HISS gives a Si dangling bond (backed by three O) with Al in place of the Si near the interface of SiO2 on Si(001) (in the amorphous SiO$_2$, 3.1 Å away from interface 1) (remark: one site in one model; a hybrid's energy for a metal is a doubtful reference; not checked against measurements) a passivation reaction energy (negative if exothermic) exchanging atoms with fcc Al and Si (Fermi level at mid-gap of Si) of -1.78 eV.